| Crystal | Space group | System | Functional | Result |
|---|---|---|---|---|
| ZnZrMg | P4/nmm | under biaxial strain of +1.2% in the (001) plane | r²SCAN | strain normal to the (001) plane -1.332 % |
| ordered Rb₁.₅K₀.₅Se | P4̄m2 | - | GGA-PBEsol | electron effective mass 0.31 m_e |
| SrSn2N2 | R-3m | - | r²SCAN+D3(BJ) | hole mass (harmonic mean over directions) 0.354 m_e |
| ordered Cd₀.₅Hg₀.₅S | P3m1 | superlattice with a 2 + 2 repeat | GGA-PBEsol | volume 25.0 Å³/atom |